{"compound": "Cs3VO3S", "space_group": "P21/m", "method": "r2SCAN+rVV10", "conduction-band effective mass [m_e]": 3.80}
{"compound": "trigonal Cr₃SeBr₇", "space_group": "P3m1", "method": "r2SCAN+U+rVV10", "conduction-band effective mass [m_e]": 1.30}
{"compound": "rhombohedral NiReF₆", "space_group": "R-3", "method": "r2SCAN+U", "conduction-band effective mass [m_e]": 9.10}
{"compound": "monoclinic BaEuSiS₄", "space_group": "P2₁/m", "method": "r2SCAN+rVV10", "conduction-band effective mass [m_e]": 0.86}
{"compound": "monoclinic Bi₂MgTiO₆", "space_group": "P2₁/c", "method": "r2SCAN", "conduction-band effective mass [m_e]": 0.94}
{"compound": "NaTlCl4", "space_group": "I41/a", "method": "r2SCAN+rVV10", "conduction-band effective mass [m_e]": 0.53}
{"compound": "trigonal Pu₃SeBr₇", "space_group": "P3m1", "method": "r2SCAN+rVV10", "conduction-band effective mass [m_e]": 33.00}
{"compound": "monoclinic Zn₃(PO₄)₂·H₂O", "space_group": "P2₁/c", "method": "r2SCAN", "conduction-band effective mass [m_e]": 0.46}
{"compound": "trigonal NiCoPuO₆", "space_group": "P-31c", "method": "r2SCAN+U", "conduction-band effective mass [m_e]": 10.00}
{"compound": "trigonal KCoTeO₆", "space_group": "P312", "method": "r2SCAN+U", "conduction-band effective mass [m_e]": 7.80}
{"compound": "rhombohedral CeTh₄O₁₀", "space_group": "R-3m", "method": "r2SCAN", "conduction-band effective mass [m_e]": 11.00}
{"compound": "monoclinic Tl₃ScPu₂Te₆", "space_group": "C2/m", "method": "r2SCAN+rVV10", "conduction-band effective mass [m_e]": 10.00}
{"compound": "orthorhombic SrSnSe₂", "space_group": "Pmn2₁", "method": "r2SCAN+rVV10", "conduction-band effective mass [m_e]": 0.26}
{"compound": "monoclinic NaLa₂InSe₄", "space_group": "P2/m", "method": "r2SCAN+rVV10", "conduction-band effective mass [m_e]": 0.78}
{"compound": "monoclinic ScGa₂AlO₆", "space_group": "C2/c", "method": "r2SCAN", "conduction-band effective mass [m_e]": 0.41}
{"compound": "monoclinic NaBiMgS₃", "space_group": "P2₁/m", "method": "r2SCAN", "conduction-band effective mass [m_e]": 0.39}
{"compound": "matlockite-type PbBrF", "method": "r2SCAN", "conduction-band effective mass [m_e]": 0.42}
{"compound": "monoclinic Rb₃UNp₂Se₆", "space_group": "C2/m", "method": "r2SCAN+rVV10", "conduction-band effective mass [m_e]": 0.42}
{"compound": "monoclinic K₂Zn(SO₄)₂", "space_group": "P2₁/c", "method": "r2SCAN", "conduction-band effective mass [m_e]": 0.59}
{"compound": "tetragonal Rb₂KZnCl₅", "space_group": "I4/mcm", "method": "r2SCAN+rVV10", "conduction-band effective mass [m_e]": 0.46}
{"compound": "trigonal K₂PbF₆", "space_group": "P-3m1", "method": "r2SCAN", "conduction-band effective mass [m_e]": 0.99}
{"compound": "monoclinic MgGeB₂O₆", "space_group": "C2/c", "method": "r2SCAN", "conduction-band effective mass [m_e]": 0.56}
{"compound": "cubic CsLi₃Ca₄Br₁₂", "space_group": "Im-3", "method": "r2SCAN+rVV10", "conduction-band effective mass [m_e]": 0.36}
{"compound": "Na2Li2CoTeO6", "space_group": "C2", "method": "r2SCAN+U", "conduction-band effective mass [m_e]": 0.57}
{"compound": "monoclinic K₂Li₂NpTe₄", "space_group": "C2/m", "method": "r2SCAN+rVV10", "conduction-band effective mass [m_e]": 5.50}
{"compound": "trigonal CaHfTeO₆", "space_group": "P-31c", "method": "r2SCAN", "conduction-band effective mass [m_e]": 0.72}
{"compound": "BaCuScTe3", "space_group": "Cmcm", "method": "r2SCAN+rVV10", "conduction-band effective mass [m_e]": 0.59}
{"compound": "h-BN", "space_group": "P6₃/mmc", "method": "r2SCAN+rVV10", "conduction-band effective mass [m_e]": 0.56}
{"compound": "orthorhombic Mn₂O₃(OH)", "space_group": "Pmc2₁", "method": "r2SCAN+U", "conduction-band effective mass [m_e]": 3.40}
{"compound": "monoclinic Zn₂MnBr₈", "space_group": "C2/m", "method": "r2SCAN+U+rVV10", "conduction-band effective mass [m_e]": 3.70}
{"compound": "orthorhombic Rb₂XeF₈", "space_group": "Imm2", "method": "r2SCAN", "conduction-band effective mass [m_e]": 5.30}
{"compound": "monoclinic AgTcF₅", "space_group": "C2/c", "method": "r2SCAN", "conduction-band effective mass [m_e]": 1.50}